Simulation summary

| compound | space group | case | functional | remark | result |
|---|---|---|---|---|---|
| F-modified MgO(100) (O → 2 F, 0.7 per nm²), initially bare | - | recoil ejection of F from the surface, kick along the outward normal to the F atom, which has 2 F-Mg bonds to the surface and is outermost, 1.41 nm² cell at 0 K | PBEsol on r2SCAN geometries | not checked against measurements | frozen-geometry removal energy E_rem of neutral F 7.02 eV |
| SiCl4/NbSi2(10-12) (Si termination, N(CH3)2 precoverage 3.3 nm⁻²) | - | 1.53 nm² cell | rev-vdW-DF2 | the search may have missed a lower arrangement of the layer | net Bader charge of the adsorbate -0.04 e; Δφ on adsorption 0.08 eV; highest adsorbate normal-mode frequency (harmonic approximation) 588 1/cm |
| orthorhombic platinum monosilicide (PtSi) | Pnma | cleavage along the (100) plane, MnP-type structure, axes b < a < c, cut between atomic planes 0.81 Å apart, with Si outermost on both sides | r²SCAN | in r2SCAN the structure is unstable, or nearly so, even before it's strained | unrelaxed separation energy at an opening displacement of 0.15 Å 0.120 J m⁻²; unrelaxed separation energy at an opening displacement of 0.3 Å 0.414 J m⁻²; unrelaxed separation energy at an opening displacement of 0.45 Å 0.794 J m⁻²; unrelaxed separation energy at an opening displacement of 0.55 Å 1.065 J m⁻²; unrelaxed separation energy at an opening displacement of 0.6 Å 1.201 J m⁻²; unrelaxed separation energy at an opening displacement of 0.8 Å 1.725 J m⁻² |
| BiSbTe3 | P2/m | vanadium (V, which isn't a vacancy) on Bi's site, an ordered alloy | r2SCAN+rVV10 | - | nearest-neighbor V-Te distance (charge state 0) 2.81 angstrom; off-center displacement of V (charge state 0) 0.22 angstrom; nearest-neighbor V-Te distance (charge state -1) 2.84 angstrom; off-center displacement of V (charge state -1) 0.23 angstrom |
| alpha-aluminium oxide | R-3c | Y–vacancy defect pair (YAl–VO), charge +1, spin 1/2, about C1 symmetry, nucleus: O with 4 Al at 1.91 to 1.98 Å, 4.24 Å from the atom with the most spin | r2SCAN on HSE06 geometries | in a test radical the isotropic part was over 25% off the all-electron value | ¹⁷O hyperfine coupling (Axx + Ayy + Azz)/3 -26.7 MHz; anisotropic ¹⁷O hyperfine coupling constant b (A∥ = a + 2b) -4.52 MHz |
| uncoated NiAl(110) substrate | - | ordered monolayer of C6H6O (R-OH → RO* + ½ H2, R = phenyl), 3.46 molecules per nm², 2 per cell | BEEF-vdW on rev-vdW-DF2 geometries | not checked against measurements | reaction energy per molecule relative to the uncoated surface and gas-phase molecules (negative = favorable) -0.92 eV; Φ_bare 4.89 eV |
| amorphous oxide with a metal composition of In:Ga:Zn = 3:1:1 | - | Ga atom (with a share of the trapped electrons; neighbours O at 1.93, 1.94 and 2.00 Å; nearest metal In at 2.66 Å; 2.24 Å from the defect) at an O vacancy holding one H (charge -1; as H on metal; the missing O was bonded to 2 In and 1 Ga; nearest metals In at 2.0 Å, Ga at 2.2 Å, In at 2.3 Å, In at 3.4 Å and Ga at 3.6 Å) | r2SCAN ΔSCF | not checked against measurements; a learned potential made the glass; metals trap two of the electrons, and in HSE06 such forms are almost never as stable as charge +1; without the cell's charged background, about 0.2 eV higher per unit of positive charge | Ga 2p BE shift vs. mean Ga BE of the defect-free film 0.11 eV |
| rutile GeO2 (P42/mnm) with F/(F+O) = 2.08% (1.5×10²¹ cm⁻³) | - | periodic array of neutral dopants, at the undoped r2SCAN lattice, no spin-orbit coupling | HSE06 on r2SCAN geometries | this method missed its lab check | Burstein–Moss shift of the undoped host at the same electron concentration in the rigid-band approximation 1.543 eV; optical mass m_opt of the unperturbed host bands filled to the same electron concentration 0.471 m₀; bare plasma energy for the same number of electrons in the rigid bands of the undoped host 2.09 eV |
| Zn at the coincidence-site interface formed by Ru(0001) and WC-structure TaN(0001) with N termination | - | substituting on the most open Ru site, one solute atom per 1.01 nm², matched at 16:13 surface cells, rotated by 13.9°, TaN strained by 2.2% and 2.2% | r²SCAN | not checked against measurements; an idealized interface, with no sites tried inside the TaN | segregation energy relative to a substitutional site in bulk Ru (negative = favorable segregation) -0.22 eV |
| amorphous oxide with a metal composition of In:Ga:Zn = 2:1:1 | - | Zn atom (bonded to 4 O; 3.13 Å from the defect) at interstitial H (charge -1; as a hydroxyl; nearest metals Zn at 2.6 Å, Ga at 2.7 Å, In at 2.7 Å, In at 2.7 Å and Zn at 3.1 Å) | r²SCAN | such values missed their lab check; a learned potential made the glass; it may ionize in a larger cell; metals trap two of the electrons, and in HSE06 such forms are almost never as stable as charge +1; the sign means little, as η is near 1 | ⁶⁷Zn quadrupolar coupling constant C_Q 32.3 MHz; asymmetry parameter η of the electric field gradient tensor 0.99 |
| the gas-phase protolysis SiH(CH3)3 + CH3CH2OH → Si(CH3)3(OCH2CH3) + H2 | - | - | ωB97X-D3(BJ) | - | length of the reacting Si–H bond in the first reactant 1.49 angstrom; Mayer bond order of the reacting Si-H bond in the first reactant 0.94; Si partial charge in the first reactant (Hirshfeld scheme) 0.36 e; separation between the H and O atoms of the second reactant's reacting bond 0.96 angstrom; Mayer bond order of the second reactant's reacting hydrogen–oxygen bond 0.98 |
| amorphous form of Ga2O3 | - | Ga atom (bonded to 6 O; 3.01 Å from the defect) at an O vacancy holding one H (charge -1; as H on metal; the missing O was bonded to 3 Ga; nearest metals Ga at 1.9 Å, Ga at 2.0 Å, Ga at 2.2 Å, Ga at 3.0 Å and Ga at 3.2 Å) | LAK on r2SCAN geometries | such values missed their lab check; a learned potential made the glass; metals trap two of the electrons | ⁷¹Ga quadrupole coupling constant (C_Q) 14.2 MHz |
| amorphous In-Ga oxide (In:Ga = 3:1) | - | O atom (bonded to 3 In and 1 Ga; 3.28 Å from the defect) at an O vacancy (charge +2; the missing O was bonded to 3 In and 1 Ga; nearest metals In at 2.1 Å, In at 2.2 Å, In at 2.6 Å, Ga at 2.6 Å and In at 3.6 Å) | r²SCAN | not checked against measurements; a learned potential made the glass; without the cell's charged background, about 0.2 eV higher per unit of positive charge; with the core hole its sign may differ | initial-state ΔBE(O 1s) vs. the O mean in the defect-free film 0.35 eV; O 1s binding energy shift in the initial-state approximation, relative to the same atom without the defect -0.04 eV |
| amorphous SiO2 with 4.1 OH per nm² | - | band of the Hf-O stretch of OH bonded to Hf (the lower in wavenumber of 2 such; one mode per cell) at the reacting site before the step O-H* + O-Hf(OH)3* → (O)2Hf(OH)2* + H2O (earlier: HfCl4 binds at O-H and loses Cl as HCl, then H2O replaces the grafted group's Cl with OH, releasing HCl (three times)), 1.5 nm² cell | GGA-PBEsol | such values missed their lab check in r2SCAN+rVV10; one small patch, and a learned potential made the glass | harmonic normal-mode frequency 567 1/cm |
| reaction Co(Me-amd)2(g) + 4 O2(g) → Co(s) + 4 CO2(g) + 4 HCN(g) + 7 H2(g) | - | Me-amd: N,N'-dimethylacetamidinate | rev-vdW-DF2 | this method missed its lab check, putting depositions too far uphill | ΔE_elec of reaction -9.27 eV; ΔG at 200 °C with each gas at 1 bar -16.94 eV; ΔG at 300 °C with each gas at 1 bar -18.21 eV; ΔG at 400 °C with each gas at 1 bar -19.50 eV |
| TiO2:Ce (rutile, 1 Ce_Ti in 16 f.u.) | - | stress-free, space group Fmm2, the ideal rutile cell's axes a ≤ b | LDA | not checked against measurements; the rutile cell can't hold a distortion that may lower it; functionals disagree on how polar it is; its symmetry isn't settled; undoped rutile TiO2 comes out much too soft; includes local shifts around the defects | average a-axis polar displacement of titanium atoms 0.001 angstrom; average polar shift of Ti in the b direction 0.001 angstrom; mean polar off-centring of titanium along the c axis 0.000 angstrom |